First-principles data

| Crystal | Space group | System | Functional | Result |
|---|---|---|---|---|
| rhombohedral ZnSrC2O6 | R-3 | - | SevenNet-l3i5+D3(BJ) (machine-learned potential) | lowest optical phonon at the zone centre (negative if imaginary) 75.00 cm⁻¹ |
| CoBiS | Pmn21 | - | PET-OMat-S (machine-learned potential) | lowest optical phonon at the zone centre (negative if imaginary) 82.78 cm⁻¹ |
| ω-titanium | - | uniaxially strained by +2.4% along [1-100], zero transverse strain | spline MEAM (force field) | lowest optical phonon at the zone centre (negative if imaginary) 120.7 cm⁻¹ |
| TaNbAsP | Pc | - | PET-OMAD-S (machine-learned potential) | lowest optical phonon at the zone centre (negative if imaginary) 103.9 cm⁻¹ |
| monoclinic Cu2MgGeTeSe3 | Cm | - | DFT (PBEsol) | lowest optical phonon at the zone centre (negative if imaginary) 47.87 cm⁻¹ |
| GaAl3P3As | P3m1 | - | r2SCAN+D3(BJ) | lowest optical phonon at the zone centre (negative if imaginary) 69.64 cm⁻¹; mean electronic relative permittivity 8.029; long-wavelength refractive index (mean over directions) 2.834 |
| orthorhombic OsOCl2 | Immm | - | rVV10 | lowest optical phonon at the zone centre (negative if imaginary) 135.9 cm⁻¹ |
| orthorhombic cobalt palladium silicide CoPd3Si8 | Cmmm | - | hybrid DFT (HSE06) | lowest optical phonon at the zone centre (negative if imaginary) 33.09 cm⁻¹ |
| tetragonal Pb2SSe | I41/amd | at 2 gigapascals | DFT (r2SCAN) | lowest optical phonon at the zone centre (negative if imaginary) 31.59 cm⁻¹ |
| trigonal calcium magnesium telluride Ca2MgTe3 | P-3m1 | - | DFT (PBEsol) | lowest optical phonon at the zone centre (negative if imaginary) 66.57 cm⁻¹; mean electronic relative permittivity 7.413; long-wavelength refractive index (mean over directions) 2.723; birefringence (extraordinary less ordinary index) 0.005 |
| orthorhombic Na3SbS2Se2 | Fmm2 | - | hybrid DFT (HSE06) | lowest optical phonon at the zone centre (negative if imaginary) 40.02 cm⁻¹ |
| orthorhombic Hf-Zn-Sn compound Hf2Zn2Sn | Cmmm | - | HSE03 | lowest optical phonon at the zone centre (negative if imaginary) 79.97 cm⁻¹ |
| trigonal InSiS3 | P-31m | (0001) in-plane biaxial strain of -0.5% | HSE06+D3 | lowest optical phonon at the zone centre (negative if imaginary) 56.41 cm⁻¹ |
| rhombohedral lanthanum boride La2B | R-3m | - | DFT (PBEsol) | lowest optical phonon at the zone centre (negative if imaginary) 70.68 cm⁻¹ |
| monoclinic sodium copper silver chloride Na2CuAg3Cl6 | C2 | (100) in-plane biaxial strain of -3.6% | DFT (PBEsol) | lowest optical phonon at the zone centre (negative if imaginary) 17.41 cm⁻¹ |
| monoclinic Sn2Cd2P3Sb | C2 | (010) in-plane biaxial strain of +1.5% | DFT (PBEsol) | lowest optical phonon at the zone centre (negative if imaginary) 48.71 cm⁻¹ |